We ran PET-OMat-S (machine-learned potential) on Ta substituting for Zr in HfZrIr4Zn2 in P4/mmm (1 in 4) and found that its substitutional energy is 0.62 eV.
We ran optPBE-vdW on the neutral V_At defect in a sheet of LaOAt (24-atom supercell) and found that its total magnetization of the cell is 1 Bohr magnetons and its highest spin moment of any atom is 0.055 Bohr magnetons.
We ran DFT (LDA) on Ag2Cu2In (10-11) in R-3m, No. 166 (10.0 Å slab) and found that its near-Fermi-level density of states (DOS, window half-width ≈ 0.2 eV) is 0.283 states/eV per atom.
We ran r2SCAN+SOC on Au8Ag3Ga2 in Cmmm, No. 65 and found that its near-Fermi-level density of states (DOS, window half-width ≈ 0.4 eV) is 0.287 states/eV per atom.
When the Bi_Mg defect in ringwoodite (magnesium orthosilicate) (with 25% bismuth) is calculated with MS1, the computed largest spacing between adjacent energy levels near the Fermi level is 1.185 eV and the computed gap between the highest occupied and lowest unoccupied levels is 0.310 eV. Experimentally, undoped Mg2SiO4 (forsterite, Pnma) has a band gap of 8.8 eV (298 K, approximate value).
We ran MACE-MPA-0 (machine-learned potential) on In4GaAs4Sb in I-4m2 and found that its C44 is 30.01 GPa, its Poisson's ratio (Voigt–Reuss–Hill average) is 0.318, its HV (empirical estimate) is 3.126 GPa, its polycrystalline P-wave velocity is 3.824 km s⁻¹, its polycrystalline shear wave velocity is 1.975 km s⁻¹ and its Debye temperature (elastic) is 212.5 K.
When HfZrN (11-20) in P3m1, No. 156 (4.8 Å slab) is calculated with mBEEF, the workfunction is 3.22 eV.
When NaCu4Se3S in P3m1, No. 156 is calculated with PET-OMat-S (machine-learned potential), the largest normal-mode wavenumber at the simulation cell's Brillouin-zone center is 321.1 cm^-1.
When nickel monosilicide in Pmmn, No. 59 is calculated with DFT-PBEsol, the E_form is -0.55 eV/atom. Measurements on NiSi (Pnma) find a formation enthalpy of -20.6 kcal/mol (298 K).
We ran DFT-HSE06 on CaBiSe2Br in C2/m and found that its computed bandgap is 2.28 eV.
We ran DFT-HSE06 on the neutral V_Ag defect (site 1 of 3) in Ag3In in C2/m, No. 12 (supercell size: 32 atoms, chemical potential limit: In-rich) (remark: doubtful: it includes the strain energy of another functional's geometry) and found that its formation enthalpy is 0.60 eV.
When a neutral In vacancy (site 1 of 2) in CsKIn2I4 in P2/m (32-atom cell, from the pure elements) is calculated with DFT-r2SCAN, the formation enthalpy is 1.00 eV.
When a (110)-oriented slab of NbCu2 (approximately 10 Å thick, {100} in cubic notation) is calculated with vdW-DF-cx, the near-Fermi-level density of states (DOS, window half-width ≈ 0.2 eV) is 0.727 states/eV per atom.
We ran DD-r2SCANH on the Pb_Ga defect (site 1 of 2) in In3Ga2AlN6 in R3, No. 146 (1/4 substitution) (remark: doubtful) and found that its computed largest spacing between adjacent energy levels near the Fermi level is 0.519 eV.
We ran DFT-PBEsol on Au3TaSe4 in P-43m, No. 215 (remark: doubtful) and found that its average high-frequency dielectric constant is 8.703 and its long-wavelength index of refraction (isotropic average) is 2.950.
When Co3Cu5 in R-3m, No. 166 is calculated with DFT-PBEsol, the atomic volume is 11.0 Å³ per atom.